formula & system & method & remark & result \\
\hline
gas-phase reaction PCl3 + H2O → PCl2(OH) + HCl & - & transition-state theory on ωB97M-V//PBE0-D3(BJ) & not checked against measurements; the barrier from the reactants' complex may be much higher & log10 of the rate per molecule in s⁻¹ under 100 Pa of the co-reactant (200 °C) -17.0; log10 of the rate per molecule in s⁻¹ under 100 Pa of the co-reactant (300 °C) -13.5; log10 of the rate per molecule in s⁻¹ under 100 Pa of the co-reactant (400 °C) -11.1 \\
the gas-phase reaction Rh(iPr-amd)(C2H4)2 + NH3 → Rh(NH2)(C2H4)2 + HiPr-amd & iPr-amd: N,N'-diisopropylacetamidinato & transition-state theory on ωB97M(2)//PBE0-D3(BJ) & not checked against measurements; the saddle lies below the separated products; the barrier from the reactants' complex may be much higher & log10 of the rate per molecule in s⁻¹ under 100 Pa of the co-reactant (200 °C) -5.2; log10 of the rate per molecule in s⁻¹ under 100 Pa of the co-reactant (300 °C) -2.6; log10 of the rate per molecule in s⁻¹ under 100 Pa of the co-reactant (400 °C) -0.7 \\
the gas-phase reaction IrH(PF3)4 + NH3 → Ir(NH2)(PF3)4 + H2 & - & transition-state theory on r²SCAN-D4//PBE0-D3(BJ) & not checked against measurements; a lower saddle may have been missed; the barrier from the reactants' complex may be much higher & log10 of the rate per molecule in s⁻¹ under 100 Pa of the co-reactant (200 °C) -31.2; log10 of the rate per molecule in s⁻¹ under 100 Pa of the co-reactant (300 °C) -25.0; log10 of the rate per molecule in s⁻¹ under 100 Pa of the co-reactant (400 °C) -20.6 \\
gas-phase reaction GeH4 + HF → GeH3F + H2 & - & transition-state theory on PBE0-D3(BJ) & not checked against measurements; a structure keeps a stray imaginary mode; the barrier from the reactants' complex may be much higher & log10 of the rate per molecule in s⁻¹ under 100 Pa of the co-reactant (200 °C) -12.8; log10 of the rate per molecule in s⁻¹ under 100 Pa of the co-reactant (300 °C) -9.8; log10 of the rate per molecule in s⁻¹ under 100 Pa of the co-reactant (400 °C) -7.7 \\
gas-phase reaction SiH3(NsBu2) + HF → SiH3F + HNsBu2 & - & transition-state theory on r²SCAN-D4//PBE0-D3(BJ) & not checked against measurements; the barrier from the reactants' complex may be much higher & log10 of the rate per molecule in s⁻¹ under 100 Pa of the co-reactant (200 °C) 1.9; log10 of the rate per molecule in s⁻¹ under 100 Pa of the co-reactant (300 °C) 1.9; log10 of the rate per molecule in s⁻¹ under 100 Pa of the co-reactant (400 °C) 1.9 \\
gas-phase reaction SiCl4 + H2O → SiCl3(OH) + HCl & - & transition-state theory on r²SCAN-D4//PBE0-D3(BJ) & not checked against measurements; the barrier from the reactants' complex may be much higher & log10 of the rate per molecule in s⁻¹ under 100 Pa of the co-reactant (200 °C) -5.6; log10 of the rate per molecule in s⁻¹ under 100 Pa of the co-reactant (300 °C) -4.0; log10 of the rate per molecule in s⁻¹ under 100 Pa of the co-reactant (400 °C) -2.9 \\
the gas-phase reaction TiCp2Cl2 + H2O → TiCpCl2(OH) + CpH & - & transition-state theory on CCSD(T)//PBE0-D3(BJ) & not checked against measurements; the barrier from the reactants' complex may be much higher & log10 of the rate per molecule in s⁻¹ under 100 Pa of the co-reactant (200 °C) -9.7; log10 of the rate per molecule in s⁻¹ under 100 Pa of the co-reactant (300 °C) -7.5; log10 of the rate per molecule in s⁻¹ under 100 Pa of the co-reactant (400 °C) -5.9 \\
gas-phase reaction InMe3 + NH3 → InMe2(NH2) + CH4 & - & transition-state theory on CCSD(T)//PBE0-D3(BJ) & not checked against measurements; the barrier from the reactants' complex may be much higher & log10 of the rate per molecule in s⁻¹ under 100 Pa of the co-reactant (200 °C) -5.7; log10 of the rate per molecule in s⁻¹ under 100 Pa of the co-reactant (300 °C) -4.2; log10 of the rate per molecule in s⁻¹ under 100 Pa of the co-reactant (400 °C) -3.1 \\
gas-phase reaction In(OMe)3 + H2S → In(OMe)2(SH) + MeOH & - & transition-state theory on PBE0-D3(BJ) & not checked against measurements; the reactants first form a complex; the barrier from the reactants' complex may be much higher & log10 of the rate per molecule in s⁻¹ under 100 Pa of the co-reactant (400 °C) 6.3 \\
the gas-phase reaction Si(nPr)(OMe)3 + HF → SiF(OMe)3 + C3H8 & - & transition-state theory on PBE0-D3(BJ) & not checked against measurements; the barrier from the reactants' complex may be much higher & log10 of the rate per molecule in s⁻¹ under 100 Pa of the co-reactant (200 °C) -12.2; log10 of the rate per molecule in s⁻¹ under 100 Pa of the co-reactant (300 °C) -9.7; log10 of the rate per molecule in s⁻¹ under 100 Pa of the co-reactant (400 °C) -7.9 \\
gas-phase reaction TaI5 + SiH4 → TaHI4 + SiH3I & - & transition-state theory on ωB97M-V//PBE0-D3(BJ) & not checked against measurements & log10 of the rate per molecule in s⁻¹ under 100 Pa of the co-reactant (200 °C) -4.3; log10 of the rate per molecule in s⁻¹ under 100 Pa of the co-reactant (300 °C) -3.1; log10 of the rate per molecule in s⁻¹ under 100 Pa of the co-reactant (400 °C) -2.2 \\
the gas-phase reaction Sb(NMe2)3 + HF → SbF(NMe2)2 + HNMe2 & - & transition-state theory on PBE0-D3(BJ) & not checked against measurements; the reactants first form a complex; the barrier from the reactants' complex may be much higher; at the collision or kT/h limit & log10 of the rate per molecule in s⁻¹ under 100 Pa of the co-reactant (200 °C) 6.9 \\